* oxygen vacancy (V_O) in amorphous InGaZnO4 quenched at 3 K/ps, S1 (168-atom structural model): HSE06 (relaxed in HSE06) (remark: a learned potential made the glass; not checked against measurements; the RPA puts such levels lower in energy; corrected for the glass's own relaxation) (+2/0) charge transition level below the conduction band minimum, between the most stable site of each charge state -0.21 eV